1. MnP-type PdGe [Pnma]: r2SCAN formation energy -0.42 eV per atom
2. Sr₃Zn₂O₄Cl₂ [I4/mmm]: r2SCAN formation energy -2.42 eV per atom
3. ordered SnTe₀.₂₅Se₀.₇₅ [Pm]: vdW-DF-cx formation energy -0.39 eV per atom
4. Cu₅TeCl₃ [R3m]: r2SCAN+rVV10 formation energy -0.24 eV per atom